Simulation summary

DFT-r2SCAN predicts that the (110) surface of Ba2CaFeO6 in Fm-3m (5.8 Å film) (remark: doubtful: it includes the strain energy of another functional's geometry) has a surface formation energy of 1.3 J/m2.